First-principles data

Calculations on a ferroelectric o-phase (Pca21) Hf0.5Zr0.5O2 (001) layer between two grounded Ti-terminated TiN (111) contacts (ordered-alloy film of 8 cation layers, rocksalt TiN strained to the film lattice, monodomain with sharp interfaces, P relative to cubic fluorite, 1/2 H added per outermost cation at the top interface, P directed toward the top electrode) with HSE06 band edges on the r2SCAN+rVV10 line-up (remark: this method missed its lab check) yield an electron barrier height for polarization directed away from the interface of 1.43 eV, a φ_Bn at the interface where P points from the film into the electrode of 1.89 eV, a Φ_p (P pointing away from the interface) of 4.35 eV and a hole barrier height for polarization directed toward the interface of 3.89 eV.